hexagonal MoNbSe4 in P-6m2, +1.6% equibiaxial strain in (0001)
functional: PBE+D3(BJ)
a-axis lattice constant: 3.403 angstrom
lattice parameter c: 12.51 angstrom
mass per unit volume: 6.681 g/cm3
average distance from each atom to its closest neighbor: 2.572 angstrom
shortest Se–neighbor distance in the first coordination shell: 2.553 angstrom
longest Se bond length in the first coordination shell: 2.590 angstrom

hexagonal ordered Si0.5Ge0.5 in P63/mmc
functional: DFT (PBE)
average volume per atom: 18.5 Å³ per atom